compound; system; theory; remark; acceptor level (0/-) below Ec [eV]; double acceptor level (-/2-) below Ec [eV]; acceptor level (0/-) above Ev [eV]; double acceptor level (-/2-) above Ev [eV]
oxygen interstitial in low-density a-InGaZnO4 with a density of 4.75 g cm⁻³; site relaxing to an O–O peroxide dimer in the 0 charge state, with neighbors Zn at 2.01 Å and In at 2.25 Å on one end, Ga at 1.90 Å and In at 2.27 Å on the other; HISS; "a learned potential made the glass; not checked against measurements, and a related check on crystals missed; a single hole may be bound too weakly; one site in one model; includes a lasting rearrangement of the glass; a lower form of another sort isn't counted"; 0.94; 1.68; 2.51; 1.78